At the GGA-PBEsol level, BaPdZnSb2 (space group Cmme) shows a D(E) averaged from about 0.4 eV below to about 0.4 eV above EF of 0.295 states/eV per atom.

At the r²SCAN level, Mg substituting for Ti in TiIr4Zn2Ga (space group P4/mmm) (1 in 4) shows a substitution energy E_sub of 2.00 eV.

At the LAK level, a (001) slab of wolframite-type magnesium tungstate (d_slab = 4.9 Å) (remark: doubtful: it includes the strain energy of another functional's geometry) shows an E_surf of 1.00 J m-2.

At the optB88-vdW level, a (100) slab of orthorhombic PdMgSr (space group Pnma) (d_slab = 7.5 Å) shows a D(E) averaged from about 0.2 eV below to about 0.2 eV above EF of 0.413 states/eV per atom.